First-principles data

- I/Si(100)-(2×1) with I-Si-Si-I dimers, etch step (*Si)2(*SiI)SiI + NH3(g) → (*Si)2(*SiI)Si(NH2) + HI(g) (NH3 replacing I), periodic slab with a lateral area of 1.18 nm²: transition-state theory on r²SCAN+rVV10 (remark: this method missed its lab check on barriers; a higher saddle may lie on the way; includes the strain of a crowded layer) log10 of the rate of crossing the barrier in s⁻¹ (from the gas at 1 Torr, per free site, 25 °C) -8.4, log10 of the rate of crossing the barrier in s⁻¹ (from the gas at 1 Torr, per free site, 250 °C) -4.1, log10 of the rate of crossing the barrier in s⁻¹ (from the gas at 1 Torr, per free site, 600 °C) -1.7, log10 of the rate constant of crossing the barrier in s⁻¹ (from the adsorbed state, 25 °C) -2.4
- InP (F-43m) at a substitutional Ti doping level of 6.1×10²⁰ cm⁻³ (In-site dopant fraction x = 3.12%), periodic neutral doping, host r2SCAN-rVV10 lattice, site symmetry -42m, without spin-orbit coupling: r2SCAN meta-GGA (remark: not checked against measurements) calculated band gap of the undoped host 1.076 eV
- amorphous Y2Si2O7, one He atom, at one cell's lowest site, centred 2.51 Å from the nearest atom of the undisturbed glass, closest contact He to O 2.54 Å, at rest: r²SCAN+rVV10 (remark: a learned potential made the glass) Bader charge of He -0.02 e, largest displacement of an atom of the glass 0.03 Å, strain energy of the glass 0.00 eV
- In-Zn-O in the amorphous phase (In:Zn at. ratio 1:5), In atom (bonded to 5 O; to 6 O without the defect; 2.56 Å from the defect) at an O vacancy holding one H (charge -1; as H on metal; the missing O was bonded to 2 In and 1 Zn; nearest metals In at 1.7 Å, Zn at 1.8 Å, In at 2.6 Å, Zn at 2.8 Å and In at 3.0 Å): r2SCAN meta-GGA (remark: such values missed their lab check, which had only other elements; a learned potential made the glass; it may ionize in a larger cell; metals trap two of the electrons, and in HSE06 such forms are almost never as stable as charge +1) quadrupole coupling C_Q of ¹¹⁵In 251 MHz, field-gradient asymmetry η 0.47
- orthorhombic disilicon dinitride oxide (space group Cmc2_1), sinoite structure, axes c < b < a, uniaxial tension along [010], other stresses relaxed: DFT (PBEsol) true tensile stress (at 15% tensile strain) 32.2 GPa, true tensile stress (at 17.5% tensile strain) 36.6 GPa, true tensile stress (at 20% tensile strain) 40.5 GPa, true tensile stress (at 22.5% tensile strain) 43.7 GPa, true tensile stress (at 25% tensile strain) 46.5 GPa, true tensile stress (at 27.5% tensile strain) 48.5 GPa
- monoclinic zirconium dioxide, complex of a Ti substitutional on Zr and a C substitutional on O (Ti_Zr–C_O), charge -1, spin 1/2, on the O site with 4 Zr at a mean 2.21 Å, about C1 symmetry, nucleus: Zr with 6 O at 2.04 to 2.32 Å and 1 C at 2.26 Å, 2.26 Å from the atom with the most spin: HSE06 hybrid DFT (remark: not checked against measurements; this charge is never the stable one) quadrupole coupling eQVzz/h of ⁹¹Zr -26.1 MHz, field-gradient asymmetry η 0.43
- Ru(0001) slab with an ordered (2×2) overlayer of O adatoms in threefold hcp positions (¼ monolayer), surface O atom (bonded to 2 Ru, and to Si of the adsorbate; 0.5 Å above the adsorbate-free surface's top heavy atom) beside intact adsorbed SiF2, adsorbate coverage of 0.99 per nm²: r²SCAN on r²SCAN+rVV10 geometries (remark: a bond of the surface opens) Bader charge of O (ground state) -1.28 e, Bader charge of O (with the core hole, counting its charge) -0.86 e
- a regular Si-O bond near the interface of orthorhombic HfO2(100) on amorphous SiO2, 0.6 Å into the amorphous SiO2 from interface 1, total charge 0, reaction: among the atoms of Si-O + H2O, a step that breaks Hf-O, Hf-O and O-H and forms Hf-O and O-H: r²SCAN+rVV10 (remark: one path at one site in one model; a more direct path may be much lower; not checked against measurements) forward barrier 1.86 eV, reverse barrier 0.35 eV
- Ir interstitial in a-La2Si2O7, in charge state 0, mean value across supercells: r2SCAN meta-GGA (remark: a learned potential made the glass) Bader charge of Ir (at the start of migration) -0.03 e, net spin moment (at the start of migration) 1 μB, distance from Ir to its nearest atom (at the start of migration) 1.93 Å, strain energy of the glass (at the start of migration) 1.10 eV
- the reaction Mo(PhEt)* + O* → Mo* + cyclo[C(CH2CH3)(O)CHCHCHCHCH]* on Mo(321), PhEt: ethylbenzene: harmonic transition-state theory on RPBE//rev-vdW-DF2 (remark: an adsorbate's ring lies on the surface, and has nearly left its metal; the saddle is only one stage's, and another may be higher; the barrier may be too low, as DFT didn't follow the whole path; DFT didn't follow the whole path) log10 of the forward rate constant in s⁻¹ (200 °C, per site at unit coverages) -13.2, log10 of the forward rate constant in s⁻¹ (300 °C, per site at unit coverages) -8.7, log10 of the forward rate constant in s⁻¹ (400 °C, per site at unit coverages) -5.5
- rock-salt MgO with 8 Cd for Mg in 16 formula units, one quasi-random cell, stress-free, space group P1: r²SCAN+rVV10 (remark: not checked against measurements) effective coordination number of Mg 5.8, largest displacement of Mg from its ideal site 0.11 Å, largest displacement of O from its ideal site 0.21 Å
- single Fe adatom at a close-packed step on the V(110) surface: transition-state theory on r²SCAN+rVV10 with PBEsol's prefactor (remark: this method missed its lab check on barriers; the adatom is metastable, as it's lower once it enters or rearranges the surface; functionals disagree on its spin) rate per path of descending the step by a hop (25 °C) 8.4e-10 s⁻¹, rate per path of descending the step by a hop (100 °C) 1.9e-05 s⁻¹, rate per path of descending the step by a hop (250 °C) 1.8 s⁻¹, rate per path of descending the step by a hop (400 °C) 1100 s⁻¹
- pristine W(110), C atom (in C5H13O2Si; bonded to 2 H, C and Si) of reacted Si(nPr)(OMe)3 (split into C5H13O2Si (on W) and CH3O (on W)), adsorbate coverage of 0.67 per nm²: r²SCAN on r²SCAN+rVV10 geometries (remark: other products may be lower) Bader charge of C (ground state) -0.71 e, Bader charge of C (with the core hole, counting its charge) -1.34 e, adsorbate's gain of Bader electrons with the core hole (which overstates the charge transfer) 0.58
- a-HfO2 (6.7 F/nm²), surface Hf atom (bonded to 4 O and 2 F, and to F of the adsorbate; 3.4 Å below the adsorbate-free surface's top heavy atom) beside intact adsorbed WF6, adsorbate coverage of 0.84 per nm²: PBEsol ΔSCF on r²SCAN+rVV10 geometries (remark: its lab check passed, but had no case like this; one small patch, and a learned potential made the glass; the surface is metastable, as it has a lower form; a bond of the surface opens; less sure for a transition metal in a compound) core-level Hf 4f7/2 binding-energy shift (relative to the substrate's own line) 0.84 eV
- clean MgO(100), surface Mg atom (bonded to H and 5 O; level with the adsorbate-free surface's top heavy atom) beside intact adsorbed SiH2(NEt2)2, adsorbate coverage of 0.57 per nm²: HSE06 ΔSCF on r²SCAN+rVV10 geometries (remark: its lab check passed, but had no case like this; its calibration, in a metal, may not carry over) core-level Mg 2p3/2 binding energy (from the vacuum level of the adsorbate-free surface, calibrated to one measured line) 53.73 eV
- clean ZrN(100) surface, ordered monolayer of the thiol C6H6S (R-SH → RS* + ½ H2, R = phenyl), 4.77 molecules per square nanometre, with 2 in the computational cell: rev-vdW-DF2 (remark: this kind of calculation missed its lab check) monolayer thickness (from the uncoated surface's top atom to the molecules', not counting H) 6.0 Å
- germanium (space group Fd-3m) with a substitutional magnesium concentration of 1.4×10²¹ atoms/cm³ (3.12 at.%), periodic charge-neutral doping, pristine r2SCAN lattice constants: r2SCAN meta-GGA (remark: not checked against measurements) calculated change in the band gap from the dopants' lattice strain alone -0.044 eV
- rutile tin dioxide, S_i diffusion, path: the lowest for long-range travel along one line, charge +2: r2SCAN meta-GGA (remark: a rival form or path lies close; not checked against measurements) lowest principal value of the saddle's elastic dipole less the ground state's orientation average (positive if it expands the crystal) -15.1 eV, middle principal value of the saddle's elastic dipole less the ground state's orientation average (positive if it expands the crystal) -6.5 eV, highest principal value of the saddle's elastic dipole less the ground state's orientation average (positive if it expands the crystal) 4.2 eV
- alpha-tin monoxide (space group P4/nmm), complex of an interstitial H atom and an interstitial H atom (H_i–H_i), charge +2, C1 symmetry, local vibrational mode: the 3rd highest of 6, a bend or wag of H across its bond to O: r2SCAN meta-GGA (remark: the structure may be metastable in r2SCAN) harmonic wavenumber 1032 cm-1, harmonic wavenumber (D in place of H at both of the defect's H) 739 cm-1
- bare (111) surface of cubic bixbyite In2O3, O atom (bonded to O and In of the surface) of adsorbed atomic O, adsorbate coverage of 0.56 per nm²: r²SCAN ΔSCF on r²SCAN+rVV10 geometries (remark: not checked against measurements; a bond of the surface opens) core-level O 1s binding-energy shift (relative to O bonded to 2 H in gaseous H2O) -4.22 eV, initial-state part of the O 1s shift (relative to O bonded to 2 H in gaseous H2O) -0.09 eV, final-state (screening) part of the O 1s shift (relative to O bonded to 2 H in gaseous H2O) -4.13 eV
- CH2C(C)C(C)CH2* dissociation to 2 CH2CC* on the Al/Ru termination of RuAl(110): optB88-vdW//rev-vdW-DF2 (remark: not checked against measurements) reaction energy (each species adsorbed separately) 0.47 eV
- hexagonal lanthana, complex of an O vacancy and a Hf substitutional on La (V_O–Hf_La), charge -3, spin 1, on the O site with 4 La at a mean 2.39 Å, about Cs symmetry, nucleus: O with 4 La at 2.35 to 2.48 Å, 5.91 Å from the atom with the most spin: DD-PBE0 on HSE06 geometries (remark: the ground state is unsure) isotropic ¹⁷O hyperfine coupling a -3.31 MHz, axial ¹⁷O hyperfine coupling b (A∥ = a + 2b) -0.30 MHz, quadrupole coupling eQVzz/h of ¹⁷O -0.67 MHz, net spin on the atom (in its Voronoi cell) 0.006 electrons
- indium phosphide, complex of an interstitial H atom and a Si substitutional on In (H_i–Si_In), charge 0, C3v symmetry, local vibrational mode: the highest of 7, mainly a stretch of Si-H: HSE06 at r²SCAN's lattice harmonic wavenumber (64-site cell, one k-point) 1907 cm-1
- reaction ScCp2Cl* + H* → ScCp2* + HCl* on Al/Sc-terminated Al3Sc(111) precovered with 10.3 H per nm², simulation cell of 2.03 nm² in the surface plane: harmonic transition-state theory on RPBE//rev-vdW-DF2 (remark: the saddle has no imaginary mode on a rigid slab; may be too fast, as any rise to the separated fragments isn't counted) log10 of the forward rate constant in s⁻¹ (200 °C, per site at unit coverages) -5.2, log10 of the forward rate constant in s⁻¹ (300 °C, per site at unit coverages) -2.1, log10 of the forward rate constant in s⁻¹ (400 °C, per site at unit coverages) 0.2